Simulation summary

Ni4In2RhSbO12 in R3 by r²SCAN -> bulk modulus K 182 GPa